First-principles data

* entrance-channel complex for gas-phase formation of Mo(SiF₃)F₄ from MoF₅ and SiF₂ by insertion, multiplicity = 2: ωB97M-V//ωB97X-D3(BJ) (remark: not checked against measurements) enthalpy relative to the separated reactants at 298 K -66.4 kJ mol⁻¹
* the reactant complex of the gas-phase protolysis Ir(cod)Cp + HI → Ir(cod)I + CpH, singlet; cod: 1,5-cyclooctadiene: PBE0-D3(BJ)//ωB97X-D3(BJ) (remark: not checked against measurements) enthalpy relative to the separated reactants at 298 K -31.7 kJ mol⁻¹
* post-reaction complex of the gas-phase protolysis GaClF₂ + HCl → GaCl₂F + HF, multiplicity = 1: PW6B95-D3(BJ)//ωB97X-D3(BJ) (remark: not checked against measurements) enthalpy relative to the separated reactants at 298 K -67.6 kJ mol⁻¹
* pre-reaction complex of the gas-phase ligand exchange RhCl(PF₃)₂ + SiH₂I₂ → RhI(PF₃)₂ + SiH₂ClI, multiplicity = 1: r2SCAN-D4//ωB97X-D3(BJ) (remark: not checked against measurements) enthalpy relative to the separated reactants at 298 K -84.3 kJ mol⁻¹
* product complex of the gas-phase silylation Ni(Me-amd)2 + Si2H6 → Ni(Me-amd)(SiH3) + SiH3N(C(CH3)(NCH3))(CH3), singlet; Me-amd: N,N'-dimethylacetamidinate: ωB97M-V//ωB97X-D3(BJ) (remark: not checked against measurements) enthalpy relative to the separated reactants at 298 K -79.8 kJ mol⁻¹
* reactant-complex minimum on the gas-phase potential energy surface for the protolysis ScBr₃ + CH₃C(O)OH → Sc(CH₃C(O)O)Br₂ + HBr, multiplicity = 1: r2SCAN-D4//ωB97X-D3(BJ) (remark: not checked against measurements) enthalpy relative to the separated reactants at 298 K -168.0 kJ mol⁻¹
* reactant complex of the gas-phase abstraction Mo((CH3)3CN)2(N(CH3)2)2 + OH → Mo(CH3C(CH2)(CH3)N)((CH3)3CN)(N(CH3)2)2 + H2O, multiplicity = 2: r2SCAN-D4//ωB97X-D3(BJ) (remark: not checked against measurements) enthalpy relative to the separated reactants at 298 K -166.0 kJ mol⁻¹
* reactant-complex minimum on the gas-phase potential energy surface for the protolysis VCl₄ + HN(CH₃)₂ → V(N(CH₃)₂)Cl₃ + HCl, multiplicity = 2: PW6B95-D3(BJ)//ωB97X-D3(BJ) (remark: not checked against measurements) enthalpy relative to the separated reactants at 298 K -84.2 kJ mol⁻¹
* pre-reaction complex of the gas-phase ligand exchange InCl₃ + BBr₃ → InBrCl₂ + BBr₂Cl, multiplicity = 1: r2SCAN-D4//ωB97X-D3(BJ) (remark: not checked against measurements) enthalpy relative to the separated reactants at 298 K -31.7 kJ mol⁻¹
* the reactant complex of the gas-phase protolysis Ti(CH3)Cl3 + N2H4 → Ti(NH2NH)(CH3)Cl2 + HCl, singlet: PBE0-D3(BJ)//ωB97X-D3(BJ) (remark: not checked against measurements) enthalpy relative to the separated reactants at 298 K -72.7 kJ mol⁻¹
* the reactant complex of the gas-phase oxidative addition Ru(CO)3 + HF → RuHF(CO)3, singlet: ωB97M-V//ωB97X-D3(BJ) (remark: not checked against measurements) enthalpy relative to the separated reactants at 298 K -50.2 kJ mol⁻¹
* product adduct in the gas-phase ligand-exchange reaction of MoHCl₄ with AlH₃ to give MoH₂Cl₃ and AlH₂Cl, multiplicity = 2: PW6B95-D3(BJ)//ωB97X-D3(BJ) (ωB97X-V for some structures) (remark: not checked against measurements) enthalpy relative to the separated reactants at 298 K -247.6 kJ mol⁻¹
* product complex of the gas-phase ligand metathesis ScBr₃ + Al(N(CH₃)₂)3 → Sc(N(CH₃)₂)Br₂ + Al(N(CH₃)₂)2Br, multiplicity = 1: PW6B95-D3(BJ)//ωB97X-D3(BJ) (remark: not checked against measurements) enthalpy relative to the separated reactants at 298 K -253.0 kJ mol⁻¹
* an intermediate of the gas-phase ligand exchange SnCl2 + AlI3 → SnClI + AlClI2, singlet, with both the old and the new bonds: PBE0-D3(BJ)//ωB97X-D3(BJ) (remark: not checked against measurements) enthalpy relative to the separated reactants at 298 K -128.2 kJ mol⁻¹
* reactant complex of the gas-phase abstraction Cu(P(CH3)3)(acac) + Cl → Cu(CH3C(O)CHC(CH2)O)(P(CH3)3) + HCl, doublet; acac: acetylacetonate: ωB97M-V//ωB97X-D3(BJ) (remark: not checked against measurements) enthalpy relative to the separated reactants at 298 K -228.8 kJ mol⁻¹
* intermediate in the gas-phase ligand-exchange reaction RhCl(CO)₂ + GeH₄ → RhH(CO)₂ + GeH₃Cl, spin singlet, Rh-Cl retained and Rh-H formed, other reacting bonds absent: PW6B95-D3(BJ)//ωB97X-D3(BJ) (remark: not checked against measurements) enthalpy relative to the separated reactants at 298 K -69.3 kJ mol⁻¹
* reactant complex of the gas-phase ligand exchange Ga(CH3)3 + Si(CH3)3(N(CH3)2) → Ga(N(CH3)2)(CH3)2 + Si(CH3)4, multiplicity = 1: ωB97M-V//ωB97X-D3(BJ) (remark: not checked against measurements) enthalpy relative to the separated reactants at 298 K -75.7 kJ mol⁻¹
* reactant complex of the gas-phase ligand exchange Rh(acac)(cod) + Al(CH3)2Cl → Rh(cod)Cl + Al(acac)(CH3)2, singlet; acac: acetylacetonate, cod: 1,5-cyclooctadiene: PBE0-D3(BJ)//ωB97X-D3(BJ) (remark: not checked against measurements) enthalpy relative to the separated reactants at 298 K -91.0 kJ mol⁻¹
* the product complex of the gas-phase ligand exchange SnCl2 + In(CH3)3 → Sn(CH3)Cl + In(CH3)2Cl, singlet: PBE0-D3(BJ)//ωB97X-D3(BJ) (remark: not checked against measurements) enthalpy relative to the separated reactants at 298 K -130.1 kJ mol⁻¹
* product adduct in the gas-phase ligand-exchange reaction of WBr₅ with AlH(CH₃)₂ to give WHBr₄ and Al(CH₃)₂Br, multiplicity = 2: PBE0-D3(BJ)//ωB97X-D3(BJ) (remark: not checked against measurements; strong spin-orbit coupling is left out) enthalpy relative to the separated reactants at 298 K -181.3 kJ mol⁻¹
* intermediate in the gas-phase ligand-exchange reaction SnCl₂ + AlH(CH₃)₂ → SnHCl + Al(CH₃)₂Cl, spin singlet, original and newly formed bonds coexisting: PBE0-D3(BJ)//ωB97X-D3(BJ) (remark: not checked against measurements) enthalpy relative to the separated reactants at 298 K -144.7 kJ mol⁻¹
* reactant complex of the gas-phase ligand exchange CuCl + Si(CH3)3(N(CH3)2) → Cu(N(CH3)2) + SiCl(CH3)3, multiplicity = 1: PBE0-D3(BJ)//ωB97X-D3(BJ) (remark: not checked against measurements) enthalpy relative to the separated reactants at 298 K -172.9 kJ mol⁻¹
* reactant complex of the gas-phase protolysis Ru(Me-amd)2(CO)2 + H2O2 → Ru(Me-amd)(OOH)(CO)2 + HMe-amd, singlet; HMe-amd: N,N'-dimethylacetamidine, Me-amd: N,N'-dimethylacetamidinate: PW6B95-D3(BJ)//ωB97X-D3(BJ) (remark: not checked against measurements) enthalpy relative to the separated reactants at 298 K -30.7 kJ mol⁻¹
* reactant complex (RC) for the abstraction CoCl₂(g) + SiCl₃(g) → CoCl(g) + SiCl₄(g), multiplicity = 3: PW6B95-D3(BJ)//ωB97X-D3(BJ) (remark: not checked against measurements) enthalpy relative to the separated reactants at 298 K -113.0 kJ mol⁻¹